| Crystal | Space group | Theory | Bulk modulus [GPa] |
|---|---|---|---|
| Co5 Mn1 | P4/mmm, No. 123 | MEAM (force field) | 188 |
| Ta1 Ti1 W2 | F4̄3m, No. 216 | PBEsol | 236 |
| Ni12Sn3Sb | P4/mmm | PBEsol | 192 |
| Zr3AuN | Pm-3m | r²SCAN | 170 |
| F6 Fr1 Rh1 | R3̄, No. 148 | PBEsol | 9 |
| C4 Co3 Nb1 | Pm3̄m, No. 221 | r²SCAN | 294 |
| Ag2 Al7 Ca2 La1 | R3̄m, No. 166 | PET-OMAD-S (machine-learned potential) | 65 |
| Al1 Ni1 S2 | I4̄2d, No. 122 | PBEsol | 99 |
| KFeS3 | R-3m | PET-OMat-S (machine-learned potential) | 30 |
| Hf1 N3 Y2 | P3̄m1, No. 164 | SevenNet-l3i5 (machine-learned potential) | 196 |
| K1 Rh1 Te2 | P3̄m1, No. 164 | PET-OMAD-S (machine-learned potential) | 45 |
| Hf3ZrC2Sn2 | P3m1 | PET-MAD-S 1.6 (machine-learned potential) | 117 |